Computed values

Ba2 La1 O6 Ru1 in P-1, No. 2, neutral O vacancy (site 3 of 3), 30 atoms per supercell
functional: r2SCAN
remark: not the ground state
displacement d_max of the most displaced host atom: 0.473 Å

Br6 Hg1 Rb1 Sc1 in P312, No. 149, neutral Br vacancy, 27 atoms per supercell
functional: r2SCAN
displacement d_max of the most displaced host atom: 1.566 Å